monoclinic HfO2 (space group P21/c), substitutional lutetium impurity at the hafnium site adjacent to a substitutional titanium impurity at the hafnium site, charge +1, spin 1, about C1 symmetry, nucleus: Hf with 7 O at 2.03 to 2.21 Å, 4.46 Å from the atom with the most spin | HSE (remark: hardly checked against measurements for such a metal; the isotropic part lacks core polarization) | Hf-177 isotropic HFCC -9.57 MHz | ¹⁷⁷Hf anisotropic hyperfine parameter b (A∥ = a + 2b) 0.57 MHz